DFT-r2SCAN predicts that an O atom (bonded to 2 Ga and 2 Zn; 3.86 Å from the defect) at interstitial H (charge +1; as a hydroxyl; nearest metals Ga at 2.3 Å, Ga at 2.3 Å, Zn at 2.4 Å, Ga at 2.7 Å and Zn at 3.0 Å) in amorphous gallium zinc oxide with an atomic Ga:Zn ratio of 1:1 (remark: not checked against measurements; a learned potential made the glass; includes a lasting rearrangement of the glass; without the cell's charged background, about 0.2 eV higher per unit of positive charge; with the core hole its sign may differ) has a ΔEB(O 1s, initial state) with respect to the pristine-film O average of 0.30 eV and an O 1s binding energy shift without final-state effects, relative to the same atom in the absence of the defect of 0.47 eV.

harmonic transition-state theory on RPBE//rev-vdW-DF2 predicts that the reaction AlH(CH3)2* → AlH(CH3)* + CH3* on Al-terminated γ-TiAl(110) precovered with 7.3 I per nm² (1.37 nm² cell) (remark: the layer has a lower arrangement that the search missed; the barrier may be too high, as the path starts above the reactants' lowest state; the surface itself rearranges; counts from the reactant's rearranged layer; the top may be too high, as its layer is in a higher form than the reactant's; the search may have missed a lower arrangement of the layer; may include a further rebuilding of the surface; any barrier to entering the layer is left out; no saddle was found on the path) has a log10(reaction probability per collision from the gas) at 300 °C, site blocking by the layer ignored of -18.5.

r2SCAN+rVV10 predicts that the tetragonal SrTiO₃(001) surface with TiO₂ termination, bare to begin with, plus 14.9 adsorbed HCl per nm² (1.21 nm² cell) (remark: a rebuilt layer, which a real surface needn't reach) has a vacuum-referenced VBM of the slab's upper half of -8.11 eV and an E_CBM − E_vac for the slab's top half of -5.67 eV.

transition-state theory with Eckart tunneling on ωB97M-V//ωB97X-D3(BJ) gives the reaction of GeH₄ with CH₃SH to form GeH₃SCH₃ and H₂ in the gas phase (remark: this method missed its lab check on rates) a log10 of the fraction of collisions leading to reaction at 100 °C (high-pressure limit) of -33.1, a log10 of the fraction of collisions leading to reaction at 200 °C (high-pressure limit) of -27.1, a log10 of the fraction of collisions leading to reaction at 300 °C (high-pressure limit) of -23.1 and a log10 of the fraction of collisions leading to reaction at 400 °C (high-pressure limit) of -20.1.

optB88-vdW//rev-vdW-DF2 gives CH2CHCH adsorbed on Al-terminated NiAl(100) (remark: the same calculation in rev-vdW-DF2 missed its lab check) a formation energy (reference species: CH₄(g), H₂(g)) of 1.71 eV.

r2SCAN+rVV10 predicts that a capacitor at V = 0 (film: wurtzite Al₀.₈₆Sc₀.₁₄N (0001), both electrodes: NbN (111) with Nb termination) (8 cation planes thick, ordered alloy with zigzag chains of the rarer cation, rock-salt NbN strained to fit the film, abrupt single-domain model, planes counted from the interface that the polarization points away from) (remark: not checked against measurements) has a polar cation–anion offset (out of plane, cation plane no. 7) of 0.59 angstrom and a polar cation–anion offset (out of plane, cation plane no. 8) of 0.61 angstrom.

HSE06 on r2SCAN geometries predicts that a Zn atom (bonded to 4 O; 2.84 Å from the defect) at an O vacancy with one H 3.7 Å away (charge -1; as H on metal; the missing O was bonded to 1 In and 2 Zn; the metals nearest to the vacant site are Zn at 1.7 Å, In at 1.8 Å, Zn at 1.8 Å, Zn at 3.0 Å and In at 3.4 Å) in amorphous indium zinc oxide with an atomic In:Zn ratio of 2:1 (remark: such values missed their lab check; a learned potential made the glass; it may ionize in a larger cell; metals trap two of the electrons, and in HSE06 such forms are almost never as stable as charge +1) has a zinc-67 quadrupolar coupling C_Q of 23.0 MHz.

DFT-r2SCAN gives As_Ga near the Al₂O₃/cation-terminated In₀.₅Ga₀.₅As(001) interface (6.5 Å into the In0.5Ga0.5As from interface 1, the upper cation-terminated (001) face of In0.5Ga0.5As against Al2O3, at a site bonded to 4 As) (remark: one site in one model; the same calculation in HSE06 missed its lab check) an Et − Ev (+1/0), In₀.₅Ga₀.₅As of 0.17 eV.